Simulation summary

Al3 Ir5 in Cmmm, no. 65 / r2SCAN+SOC / calculated VBM–CBM gap: 0.00 eV
CdAl2GeSbAs3 in Cm / evGW0@r2SCAN / calculated VBM–CBM gap: 1.54 eV